Simulation summary

initially bare Si(100), with buckled dimers (p(2×2)), then modified (added HF: 0.8 per nm²), recoil ejection of H from the surface, kick along the outward normal to the H atom, which has 1 H-Si bond to the surface and lies 0.07 Å below the highest atom, 1.18 nm² cell at 0 K by r²SCAN => pre-recoil H–Si bond distance between the kicked species and the surface 1.49 Å, QTAIM charge of the kicked H atom prior to the kick -0.60 e
α-cristobalite SiO2(101) with 4.9 Si-H per nm², recoil ejection of H from the surface, 1.63 nm² slab at 0 K, outermost H launched along the outward normal, 1 bond to substrate Si by r²SCAN => pre-recoil H–Si bond distance between the kicked species and the surface 1.47 Å, QTAIM charge of the kicked H atom prior to the kick -0.65 e, average net atomic charge (Bader) per Si atom bonded to it before the recoil is applied 3.09 e